- CuBiAgO4 (Imma): HSE06 calculated smallest valence-to-conduction band separation at the same k-point 0.51 eV